reaction Al(N(CH3)2)3* → Al(N(CH3)2)2* + N(CH3)2* on Al/Ni-terminated NiAl(110) precovered with 6.1 Cl per nm², 1.64 nm² of surface per periodic cell by harmonic transition-state theory on r2SCAN+rVV10//rev-vdW-DF2 (remark: the same calculation in rev-vdW-DF2 missed its lab check on clean surfaces' barriers; the layer rearranges into a higher form than its reference, and a lower one may exist; the search may have missed a lower arrangement of the layer; may be too fast, as any rise to the separated fragments isn't counted) → log₁₀ of the forward rate constant k_f (s⁻¹) at 200 °C 3.6, log₁₀ of the forward rate constant k_f (s⁻¹) at 300 °C 5.5, log₁₀ of the forward rate constant k_f (s⁻¹) at 400 °C 6.8, log10 of the reactive sticking coefficient at 300 °C, neglecting site blocking by the layer 0.0
Ru in P63/mmc, #194, brittle cleavage along a (0001) sheet of Al solutes occupying Ru lattice sites, Al coverage 5.26 atoms nm⁻² or 1 per 3 primitive 1×1 cells, no net cell charge, cleavage through a 2.13 Å interlayer gap by r²SCAN (remark: not checked against measurements) → relaxed work of separation W_sep (both surfaces combined) 4.85 J/m^2
potassium adatom on free-standing single-layer 1T-HfSe2 by HSE (remark: depends on the cell's size; not checked against measurements) → E_f(q = 0), μ_K = μ(bcc K) -1.52 eV
Si in Fd-3m, interstitial N at the Frank partial of vacancy type, Burgers vector 1/3⟨111⟩, line along ⟨110⟩, fault plane (111), core structure: 5/7 ring, with every atom fourfold, one defect per 15.4 Å of line by HSE06 on r2SCAN geometries (remark: the same calculation in r2SCAN missed its lab check) → binding energy to the dislocation in charge state 0 (positive = attractive) 2.49 eV, binding energy to the dislocation in charge state +1 (positive = attractive) 2.37 eV, binding energy to the dislocation in charge state -1 (positive = attractive) 2.56 eV
tetragonal (P42/nmc) ZrO2 with N on 1.56% of the anion sites and H on 1.56% of the anion sites, stress-free, Zr32O62NH cell by r2SCAN+rVV10 → mean Z* of Zr 5.44 e, mean Z* of O -2.74 e, mean Z* of H -0.97 e, mean Z* of N -3.41 e
HfSiO4 in I41/amd, N on O's site by DD-RSH-CAM (remark: this method missed its lab check on levels) → no-phonon line energy for electron trapping by the defect in charge state 0 5.09 eV, relaxation energy E_rel (electron capture, initial charge 0) 1.36 eV, average vibrational quantum for electron capture by a centre of charge 0 72 meV, Huang–Rhys factor S (lower bound, electron capture, q = 0) 18.9, classical CC-diagram barrier to nonradiative electron trapping by a defect of charge 0 2.54 eV, luminescence band maximum for radiative capture of an electron by the defect with charge 0 3.72 eV
H at the Σ9 (114)[1-10] symmetric tilt boundary in face-centred cubic Rh, boundary loaded with 0.82 solute atoms per nm² by RPBE (remark: the same calculation in r2SCAN missed its lab check) → E_seg at the most stable site (reference: most stable site in bulk Rh, negative = bound) -0.18 eV
bare Mo(110), band of the wag of H bonded to Mo and Si (2 modes per cell) at the reacting site after the step SiH2Cl2 → SiH2Cl* + Cl*, 1.1 nm² cell by rev-vdW-DF2 (remark: not checked against measurements; the product may have lower forms) → absolute IR intensity A per cell (E-field perpendicular to the surface) 0.4 km/mol
amorphous oxide of In and Zn in the atomic ratio 1:2, O atom (bonded to 1 In and 3 Zn at 1.92 to 2.22 Å), melt-quench model no. 5, without defects by LAK on r2SCAN geometries (remark: such values missed their lab check; a learned potential made the glass) → ¹⁷O quadrupole coupling constant (C_Q) 0.92 MHz
amorphous oxide of In and Zn in the atomic ratio 1:1, O atom (bonded to 2 In and 2 Zn; 2.47 Å from the defect) at interstitial H (charge -1; as H on metal; nearest metals Zn at 1.6 Å, In at 2.0 Å, In at 2.7 Å, Zn at 2.7 Å and Zn at 2.8 Å) by r²SCAN (remark: not checked against measurements; a learned potential made the glass; usually not the lowest form at this charge; includes a lasting rearrangement of the glass; without the cell's charged background, about 0.2 eV higher per unit of positive charge; with the core hole its sign may differ) → initial-state O 1s core-level binding energy shift relative to the O average in the defect-free film 0.07 eV, initial-state ΔBE(O 1s) vs. the same atom without the defect -0.13 eV
amorphous oxide of Ga and Zn in the atomic ratio 1:1, O atom (neighbours Ga at 1.89 Å (which has 5 O), Ga at 1.97 Å (4 O), Zn at 2.05 Å (4 O), Zn at 2.11 Å (4 O)), quenched structure 7, no defects, broadening of 1 eV, energy axis shifted so the ZnO peak matches experiment by r2SCAN with a full core hole (remark: such values missed their lab check; a learned potential made the glass) → rising-edge energy at 0.25 Mb in the O K-edge absorption spectrum 532.68 eV, intensity-weighted mean energy of the O K-edge absorption (528–548 eV) 538.67 eV, X-ray absorption peak energy E_p (O K edge, 1st of 3 peaks) 534.9 eV, position of the 2nd of 3 oxygen K-edge absorption peaks 536.4 eV, O K-edge absorption peak energy (3rd of 3 peaks) 538.9 eV
Cl elimination from adsorbed AlCl3 to adsorbed AlCl2 on Al-terminated RuAl(100) already carrying 5.6 Cl/nm², 1.07 nm² of surface per periodic cell by rev-vdW-DF2 (remark: the saddle has no imaginary mode on a rigid slab; the search may have missed a lower arrangement of the layer) → length of the breaking Al-Cl bond in the transition state 3.22 Å, net Bader charge of the adsorbate at the transition state -0.40 e, zero-point energy correction to the forward activation energy -0.02 eV
interstitial Co in amorphous MgSiO3, defect charge -1, E_F at mid-gap, mean over cells (lowest-energy site in each) by PBEsol on r2SCAN geometries (remark: not checked against measurements; a learned potential made the glass; the glass settled further in some cells) → insertion energy relative to bulk Co 4.42 eV, dissolution energy with respect to a free Co atom -1.40 eV
(0001) surface of AlN, hydrogen-terminated away from the reaction site, reaction InCH3(g) + NH2* → NH(InH(CH3))* (insertion in a surface bond) at a surface Al atom, fractional H surface coverage 0.75, Al-H at a neighbouring site, slab supercell with 1.00 nm² surface area per side by transition-state theory on rev-vdW-DF2//r2SCAN+rVV10 (remark: not checked against measurements; a higher saddle may lie on the way; a lower path may exist; the path was followed in a higher electronic state; the surface rearranged as it relaxed) → decadic logarithm of the rate per available site in 1/s, from the gas phase over the barrier, at 1 Torr and 1100 °C 0.2, decadic logarithm of the rate per available site in 1/s, from the gas phase over the barrier, at 1 Torr and 1350 °C 0.7, decadic logarithm of the rate per available site in 1/s, from the gas phase over the barrier, at 1 Torr and 1600 °C 1.0, log k (base 10, s⁻¹) referenced to the adsorbed state, T = 1100 °C 3.1, log k (base 10, s⁻¹) referenced to the adsorbed state, T = 1350 °C 4.6, log k (base 10, s⁻¹) referenced to the adsorbed state, T = 1600 °C 5.8
an α-In2Se3-type monolayer of In2O3, in a form with sixfold metals and the middle anion centred (AbCaB), on the polar form's lattice by r2SCAN+rVV10 (remark: not checked against measurements; the polar form has no barrier to reversal) → E − E_polar -364.65 meV per 5-atom cell
Cl-terminated Ge(110), reaction AsH3(g) + Cl* → AsH2* + HCl(g) (exchange with a surface group; the two bonds swap partners) at a surface Ge atom, cell cross-section 1.36 nm² parallel to the surface by transition-state theory on HSE06-D3(BJ)//r2SCAN+rVV10 (remark: not checked against measurements; includes the strain of a crowded layer) → decadic logarithm of the rate per available site in 1/s, from the gas phase over the barrier, at 1 Torr and 300 °C -14.4, decadic logarithm of the rate per available site in 1/s, from the gas phase over the barrier, at 1 Torr and 400 °C -11.9, decadic logarithm of the rate per available site in 1/s, from the gas phase over the barrier, at 1 Torr and 500 °C -10.1, log k (base 10, s⁻¹) referenced to the adsorbed state, T = 300 °C -6.6, log k (base 10, s⁻¹) referenced to the adsorbed state, T = 400 °C -4.1
GeO2 on Ge(001), Ge atom (bonded to 1 O at 1.78 Å and 3 Ge at 2.47 to 2.54 Å; 1.5 Å from the defect's centre; 1.2 Å into the Ge from the interface) at an O vacancy (charge 0; 0.1 Å into the amorphous GeO2 from the interface) in a stack by r2SCAN ΔSCF on HSE06 geometries (remark: atoms' shifts narrowly missed their lab check; one small model of the interface) → Ge 2p core-level shift relative to the mean binding energy inside defect-free Ge 0.61 eV
charge-compensated Ga-doped tetragonal ZrO2 (P42/nmc) with Ga on 6.25% of cation sites and vacancies on 1.56% of O sites, film constrained in plane to the (001) net of the polar phase, biaxially strained by -3%, own lowest-energy orientation, alloy modeled by one Zr30Ga2O63 SQS by DFT-LDA (remark: the same calculation in r2SCAN+rVV10 missed its lab check) → total energy relative to the ferroelectric orthorhombic (Pca2_1) film -56.4 meV per formula unit
interstitial H in amorphous In-Sn-Zn oxide (In:Sn:Zn = 4:1:1), mean over samples, Fermi level at the conduction band minimum, against ½H2 by HSE06 (relaxed in HSE06) (remark: a learned potential made the glass; not checked against measurements) → formation energy E^f[X^q] of the lowest-energy site, q = +1 -1.55 eV, formation energy at the most stable site in charge state -1 (hydride only at charge -1) 1.09 eV
zinc-blende ZnSe, P atom occupying a Zn lattice site (PZn), charge state +1, free-carrier scattering neglected, defect concentration 1 × 10²⁰ cm⁻³ by r2SCAN + T-matrix and Boltzmann transport (remark: this method missed its lab check on dopants that give free carriers; the defect's scattering is probably a little low) → lattice thermal conductivity κ_L at room temperature for a boundary mean free path of 20 nm 3.01 W/m-K, lattice thermal conductivity κ_L at room temperature for a boundary mean free path of 100 nm 4.76 W/m-K, lattice thermal conductivity κ_L at room temperature for a boundary mean free path of 1000 nm 6.40 W/m-K
short-circuited metal-insulator-metal stack of Pt(110), monoclinic P21/c HfO2(001) and Pt(110), 8 cation planes thick, clamped to the polar phase's lattice, twofold axis a along the polar phase's long axis, fcc Pt strained to fit the film, abrupt single-domain model, planes counted from an interface, mean of both sides by r2SCAN+rVV10 (remark: not checked against measurements; the electrode is strained by up to 6.2%; an electrode reconstructed) → mean Bader charge per cation in cation plane 1 2.53 e, mean Bader charge per cation in cation plane 2 2.64 e, mean Bader charge per cation in cation plane 3 2.64 e, mean Bader charge per cation in cation plane 4 2.64 e
interstitial B atom in the subsurface layers of the Al/Rh-terminated RhAl(110) slab, 1.3 boron atoms per nm², in the most stable of the sites lying up to 2.15 Å under the surface by rev-vdW-DF2 → maximum host-atom displacement 1.19 Å, host-lattice distortion energy E_dist 1.62 eV
(10-10) face of α-quartz SiO2 carrying 7.6 vicinal silanol groups per nm², etch step (*O)3Si(OH) + HF(g) + NH3(g) → (*O)2SiF(OH) + *OH + NH3(g) (HF breaking the Si-O back bond, with NH3 as the proton's relay), computational cell spanning 1.31 nm² in the surface plane by RPBE//r2SCAN+rVV10 (remark: r2SCAN+rVV10 missed its lab check on barriers; a higher saddle may lie on the way) → transition-state energy minus the sum of the isolated reactant energies 1.32 eV, reverse barrier height measured from the adsorbed product state 0.32 eV
MgO in Fm-3m, Hf on Mg's site, charge 0, spin 1, about C2h symmetry, nucleus: O with 5 Mg at 2.02 to 2.18 Å and 1 Hf at 2.22 Å, 2.22 Å from the atom with the most spin, mean of 2 alike by PBEsol on HSE06 geometries (remark: another electronic state than HSE06's; not a gapped ground state in this method) → isotropic hyperfine interaction with the oxygen-17 nucleus -19.5 MHz, uniaxial hyperfine constant b of the oxygen-17 nucleus (A∥ = a + 2b) 1.66 MHz, electric quadrupole interaction constant eQV_zz/h of O-17 0.10 MHz, atomic spin population (Voronoi partitioning) 0.071 electrons
N(CH3)3 transfer from adsorbed AlH3(N(CH3)3) to the Pt(111) surface (leaving adsorbed AlH3) by RPBE//rev-vdW-DF2 (remark: the path may rise further; it probably has a faster way to split; only an estimate, as no saddle converged; further bonds break past the saddle; the reactant is unbound in this method, so this means little) → activation barrier relative to the adsorbed reactant 0.38 eV
reactant complex of the gas-phase protolysis ScCp2Cl + N2H4 → Sc(NH2NH)Cp2 + HCl, S = 0 by ωB97X-D3(BJ) → Sc-Cl bond length (bond that breaks during the reaction) 2.42 Å, Sc-Cl Mayer bond order (bond broken by the reaction) 0.90, H-N bond length (bond that breaks during the reaction) 1.02 Å, H-N Mayer bond order (bond broken by the reaction) 0.97, Sc-N bond distance (bond that forms during the reaction) 2.34 Å, Sc–N Mayer BO (bond made in the reaction) 0.46
Ca-substituted polar orthorhombic ZrO2 with Ca on 6.25% of cation sites and 3.12% of the O sites vacant to compensate it, film orientation (111), biaxial strain 0%, one Zr30Ca2O62 SQS, switching path: uniform, via Pbcm, oxygen through the cation planes by HSE06 on r2SCAN+rVV10 geometries (remark: the polar phase is strongly distorted) → computed electronic band gap (at the transition state) 4.76 eV
the first transition state in the aqueous cleavage of the Si-C bond of SiF3-C≡CH (a cluster model of a low-k film, as made or after a plasma) by acid hydrolysis with H3O⁺, 3 further explicit waters, etchant at 1 mol/L, associative path; at this point: Si-O forms and 2 H transfers by B3LYP-D4/C-PCM → silicon–carbon separation along the bond to the leaving group 1.822 Å, imaginary frequency magnitude 349 1/cm, length of the forming Si–O bond 1.898 Å, ∠(forming bond, bond to LG) 87 °
corundum (Al2O3), Mg-Zr pair (MgAl–ZrAl), charge -1, spin 1/2, about C1 symmetry, nucleus: Al with 6 O at 1.84 to 2.01 Å, 3.52 Å from the atom with the most spin by PBEsol on HSE06 geometries → ²⁷Al quadrupolar coupling constant -5.70 MHz, atomic spin population (Voronoi partitioning) 0.005 electrons
amorphous InGaZnO_x (In/Ga/Zn molar ratio 1/4/1), In atom (bonded to 6 O; 3.95 Å from the defect) at an O vacancy with one H 3.1 Å away (charge -1; as H on metal; the missing O was bonded to 3 Ga; the metals nearest to the vacant site are Ga at 1.6 Å, Ga at 2.3 Å, Ga at 2.6 Å, Ga at 3.0 Å and Zn at 3.2 Å) by r²SCAN (remark: such values missed their lab check, which had only other elements; a learned potential made the glass; it may ionize in a larger cell; metals trap two of the electrons, and in HSE06 such forms are almost never as stable as charge +1; includes a lasting rearrangement of the glass) → quadrupole coupling constant C_Q of ¹¹⁵In 329 MHz, quadrupolar asymmetry parameter η_Q 0.67
GaN(0001), with OH on three in four of the top Ga atoms and H2O on the rest, after replacing 5.7 OH per nm² by Br, reaction OH(surface) + 1/2 Br2(g) → Br(surface) + 1/2 O2(g) + 1/2 H2(g), 1.05 nm² cell by RPBE//r2SCAN+rVV10 (remark: not checked against measurements; a rebuilt layer, which a real surface needn't reach; the polar slab has an unscreened field; the starting surface has a lower form) → cumulative average reaction energy up to this coverage, starting from zero 1.29 eV
the product complex of the gas-phase ligand exchange SnCl4 + Al(N(CH3)2)3 → Sn(N(CH3)2)Cl3 + Al(N(CH3)2)2Cl, singlet by PBE0-D3(BJ)//ωB97X-D3(BJ) (remark: not checked against measurements) → H − H(separated reactants) at 298 K -197.6 kJ/mol